Calculated properties

alpha-quartz SiO2 (P3221), Ge on Si's site next to a vacancy of O, net spin 0 μB at charge 0 and 1 μB at charge -1
functional: HSE
remark: the same atoms are lower as another defect
configuration coordinate displacement ΔQ for the 0/-1 transition: 5.90 amu^½ Å
largest atomic displacement between the 0 and -1 charge states: 0.51 Å

interstitial O near the monoclinic HfO₂(001)/amorphous SiO₂ interface, 2.2 Å into the monoclinic HfO2 from interface 1, bonded to 2 Hf + 1 O at charge +2, bonded to 2 Hf + 1 Si at charge -2
functional: HSE
remark: one site in one model; a metastable level; the defect moves or rebonds away from this site; not converged with the cell's size; its depth differs with its charge; this method missed its lab check; includes rebonding
configuration coordinate displacement ΔQ for the 0/-1 transition: 23.8 amu^½ Å

InGaZnO4 (P2/m), Sn on Ga's site next to a vacancy of Zn, with its cations ordered, net spin 1 μB at charge 0 and 0 μB at charge -1
functional: HISS
remark: one charge is never the lowest (negative U)
configuration coordinate displacement ΔQ for the 0/-1 transition: 2.85 amu^½ Å
largest atomic displacement between the 0 and -1 charge states: 0.12 Å

wurtzite gallium nitride, Ga-P pair (Gaᵢ–P(N)), net spin 1 μB at charge +2 and 0 μB at charge +1
functional: DD-r2SCAN
remark: one charge is never the lowest (negative U)
configuration coordinate displacement ΔQ for the +2/+1 transition: 4.03 amu^½ Å
largest atomic displacement between the +2 and +1 charge states: 0.45 Å

β-silicon nitride, Ti-C pair (Ti(Si)–C(Si)), net spin 1 μB at charge -1 and 0 μB at charge -2, in a metastable form at charge -2
functional: HSE
remark: it has rearranged away from the named sites
configuration coordinate displacement ΔQ for the -1/-2 transition: 5.32 amu^½ Å
largest atomic displacement between the -1 and -2 charge states: 0.62 Å

silicon-I, Na-C pair (Naᵢ–C(Si)), net spin 0 μB at charge +1 and 1 μB at charge 0
functional: HSE
remark: one charge is never the lowest (negative U); the pair isn't bound at some charges
configuration coordinate displacement ΔQ for the +1/0 transition: 10.07 amu^½ Å
largest atomic displacement between the +1 and 0 charge states: 1.43 Å

rutile titanium dioxide, W-on-Ti substitution (W(Ti)), net spin 0 μB at charge +2 and 1 μB at charge +1
functional: HSE
remark: depends on the cell's size
configuration coordinate displacement ΔQ for the +2/+1 transition: 3.28 amu^½ Å
largest atomic displacement between the +2 and +1 charge states: 0.16 Å

bixbyite yttrium oxide, Sn-on-Y substitution (Sn(Y)), on the Y site with 6 O neighbours at a mean 2.28 Å, net spin 0 μB at charge +1 and 1 μB at charge 0
functional: HSE
remark: one charge is never the lowest (negative U)
configuration coordinate displacement ΔQ for the +1/0 transition: 2.03 amu^½ Å
largest atomic displacement between the +1 and 0 charge states: 0.18 Å

ZB gallium arsenide, H-N pair (Hᵢ–N(As)), net spin 1 μB at charge 0 and 0 μB at charge -1, in a metastable form at charge 0
functional: HSE
configuration coordinate displacement ΔQ for the 0/-1 transition: 11.35 amu^½ Å
largest atomic displacement between the 0 and -1 charge states: 1.15 Å

wurtzite AlN (P63mc), Hf on Al's site next to a vacancy of N, net spin 1 μB at charge +3 and 0 μB at charge +2
functional: r²SCAN
remark: the pair isn't bound at some charges; one charge would lose its carrier to a band
configuration coordinate displacement ΔQ for the +3/+2 transition: 3.05 amu^½ Å
largest atomic displacement between the +3 and +2 charge states: 0.48 Å

monoclinic zirconia, Nb-on-Zr substitution (Nb(Zr)), net spin 0 μB at charge +1 and 1 μB at charge 0
functional: DD-r2SCAN
configuration coordinate displacement ΔQ for the +1/0 transition: 1.25 amu^½ Å
largest atomic displacement between the +1 and 0 charge states: 0.12 Å

monoclinic hafnium oxide (P2₁/c), vacancy-Y pair (V(O)–Y(Hf)), on the O site with 3 Hf neighbours at a mean 2.08 Å, net spin 1 μB at charge 0 and 0 μB at charge -1
functional: r²SCAN
configuration coordinate displacement ΔQ for the 0/-1 transition: 2.61 amu^½ Å
largest atomic displacement between the 0 and -1 charge states: 0.13 Å

interstitial H near the interface of SiO2 on Si(001) (model 3), 1.3 Å into the amorphous SiO2 from interface 1, bonded to 1 Si at charge +1, bonded to 1 Si at charge -1
functional: HSE
remark: one site in one model; one charge is only metastable; its rebonding leaves an atom further out short of a bond; the H stays a proton, with its electrons on the stack's own atoms; this method missed its lab check; includes rebonding
configuration coordinate displacement ΔQ for the 0/-1 transition: 10.4 amu^½ Å

V_O near the a-HfO₂/1L-WSe₂ interface, 5.2 Å into the amorphous HfO2 from interface 1, at a site bonded to 4 Hf
functional: HSE06+D3(BJ)
remark: one site in one model; a nearby site is lower; a lower state of another sort isn't counted; a lower structure may be missing; this method missed its lab check; includes rebonding
configuration coordinate displacement ΔQ for the +2/0 transition: 18.0 amu^½ Å

α-alumina, Ta interstitial (Taᵢ), net spin 2 μB at charge -1 and 1 μB at charge -2, in a metastable form at charge -2
functional: r²SCAN
remark: one charge is never the lowest (negative U); the spin is unsure
configuration coordinate displacement ΔQ for the -1/-2 transition: 1.73 amu^½ Å
largest atomic displacement between the -1 and -2 charge states: 0.14 Å

interstitial O at the interface between SiO₂ and Si₀.₅Ge₀.₅(001) strained to the Si lattice, 0.9 Å into the Si0.5Ge0.5 from interface 2, bonded to 1 Ge + 1 Si at charge 0, bonded to 2 Si at charge -2
functional: HSE
remark: one site in one model; one charge is only metastable; its rebonding leaves an atom further out short of a bond; its depth differs with its charge; this method missed its lab check; includes rebonding
configuration coordinate displacement ΔQ for the 0/-2 transition: 19.6 amu^½ Å

4H-SiC (P63mc), B on C's site next to a vacancy of Si, on the hexagonal site of Si and the quasi-cubic site of C, net spin 0 μB at charge +3 and 1 μB at charge +2
functional: DD-r2SCAN
remark: it has rearranged away from the named sites; the spin is unsure; may be a broken-symmetry spin state; one charge is never the lowest (negative U)
configuration coordinate displacement ΔQ for the +3/+2 transition: 0.92 amu^½ Å
largest atomic displacement between the +3 and +2 charge states: 0.13 Å

HZO (Pc), vacancy-Sc pair (V(O)–Sc(Hf)), on the O site with 2 Hf + 1 Zr neighbours at a mean 2.11 Å, net spin 0 μB at charge +1 and 1 μB at charge 0
functional: HISS
configuration coordinate displacement ΔQ for the +1/0 transition: 2.86 amu^½ Å
largest atomic displacement between the +1 and 0 charge states: 0.21 Å

H interstitial close to the Si(111)/Si₃N₄ interface, 3.1 Å into the amorphous Si3N4 from interface 2, bonded to 2 Si at charge +1, bonded to 1 Si at charge -1
functional: HSE
remark: one site in one model; a metastable level; the H stays a proton, with its electrons on the stack's own atoms; not converged with the cell's size; its depth differs with its charge; this method missed its lab check; includes rebonding
configuration coordinate displacement ΔQ for the 0/-1 transition: 14.2 amu^½ Å

rutile tin dioxide, Ni-on-Sn substitution (Ni(Sn)), net spin 0 μB at charge 0 and 1 μB at charge -1, in a metastable form at charge -1
functional: HISS
configuration coordinate displacement ΔQ for the 0/-1 transition: 1.80 amu^½ Å
largest atomic displacement between the 0 and -1 charge states: 0.17 Å

rhombohedral LaAlO3 (R-3c), N on O's site, net spin 2 μB at charge +1 and 1 μB at charge 0
functional: HSE
remark: one charge is never the lowest (negative U); the spin is unsure
configuration coordinate displacement ΔQ for the +1/0 transition: 2.59 amu^½ Å
largest atomic displacement between the +1 and 0 charge states: 0.12 Å

bixbyite indium oxide, Te-on-O substitution (Te(O)), net spin 1 μB at charge +3 and 0 μB at charge +2, in a metastable form at charge +3
functional: DD-r2SCAN
remark: it has rearranged away from the named sites; one charge is never the lowest (negative U)
configuration coordinate displacement ΔQ for the +3/+2 transition: 9.28 amu^½ Å
largest atomic displacement between the +3 and +2 charge states: 0.61 Å

S on O's site near the interface of amorphous Al2O3 on monolayer MoS2, 3.6 Å into the amorphous Al2O3 from interface 1, at a site bonded to 3 Al
functional: HSE06+D3(BJ)
remark: one site in one model; a metastable level; includes a wider rearrangement of the stack; not converged with the cell's size; this method missed its lab check; includes rebonding
configuration coordinate displacement ΔQ for the +2/+1 transition: 6.2 amu^½ Å

zinc blende SiGe (F4̄3m), O-vacancy pair (Oᵢ–V(Si)), an ordered alloy, net spin 1 μB at charge -1 and 0 μB at charge -2
functional: HISS
remark: the same atoms are lower as another defect
configuration coordinate displacement ΔQ for the -1/-2 transition: 2.36 amu^½ Å
largest atomic displacement between the -1 and -2 charge states: 0.14 Å

diamond (carbon), nitrogen-vacancy (NV) center (V(C)–N(C)), net spin 0 μB at charge +1 and 1 μB at charge 0
functional: r²SCAN
remark: may be a broken-symmetry spin state
configuration coordinate displacement ΔQ for the +1/0 transition: 0.36 amu^½ Å
largest atomic displacement between the +1 and 0 charge states: 0.04 Å

β-gallium oxide, vacancy-Ca pair (V(O)–Ca(Ga)), on the Ga site with 4 O neighbours at a mean 1.84 Å and the O site with 3 Ga neighbours at a mean 1.91 Å, net spin 2 μB at charge +3 and 1 μB at charge +2
functional: r²SCAN
remark: one charge would lose its carrier to a band
configuration coordinate displacement ΔQ for the +3/+2 transition: 2.26 amu^½ Å
largest atomic displacement between the +3 and +2 charge states: 0.21 Å